With r²SCAN, we obtain for oxygen vacancy (V_O) in amorphous indium gallium zinc oxide with In:Ga:Zn = 2:1:1 (mean over samples, Fermi level at the conduction band minimum, against ½O2) (remark: a learned potential made the glass; not checked against measurements) a site-minimum formation energy, charge +2 of 1.64 eV and a site-minimum formation energy, charge 0 of 2.57 eV.
Calculations on the sodium interstitial in zinc-blende GaP (in the lowest form on its migration path) with GGA-PBEsol (remark: a rival form or path lies close; not checked against measurements) yield a relaxation volume of the defect with charge +1, electron chemical potential at the VBM of 15.8 Å³ and a defect relaxation volume in charge state +1 at EF = E_CBM of 12.4 Å³.
With transition-state theory on optB88-vdW//r2SCAN+rVV10, we obtain for the reaction [C4H9S]* + HfCp(NMe2)3 → NMe2* + [C4H9S]Hf(C5H5)(NMe2)2 (HfCp(NMe2)3 = (cyclopentadienyl)tris(dimethylamido)hafnium) at a full inhibitor layer of butanethiol (bound by BuSH → C4H9S* + ½ H2; 6.1 per nm²), less one molecule per cell, on clean Cu(111) (1.48 nm² cell, gas at 10 Pa) (remark: not checked against measurements; a surface atom is drawn up, over an unknown barrier; an inhibitor lifts off the surface, over an unknown barrier; from a constrained structure, not a true saddle; with estimated vibrations) a log10(k/s⁻¹) from the adsorbed state at 250 °C of -14.8.
With DD-PBE0, we obtain for amorphous gallium zinc oxide (5:1 Ga:Zn) with one O replaced by N (at an O site originally bonded to Ga at 1.83 Å, Ga at 1.84 Å, Ga at 1.92 Å, Fermi level at the conduction band minimum, against ½N2 and ½O2) (remark: a learned potential made the glass; not checked against measurements, and a related check on crystals missed; one site in one model) a ΔEf (charge +1) of 7.42 eV and a ΔEf (charge -1) of 2.24 eV.